{"formula": "low-density amorphous InGaZnO₄ (5.53 g/cm³)", "case": "O atom (bonded to 1 In, 1 Ga and 1 Zn; to 1 In, 1 Ga and 2 Zn without the defect; 2.23 Å from the defect) at an O vacancy (charge 0; the missing O was bonded to 1 In, 2 Ga and 1 Zn; nearest metals Ga at 1.7 Å, Zn at 1.8 Å, In at 2.4 Å, Ga at 2.5 Å and Ga at 3.4 Å)", "xc": "LAK on r2SCAN geometries", "remark": "such values missed their lab check; a learned potential made the glass", "¹⁷O QCC (C_Q) [MHz]": 4.75}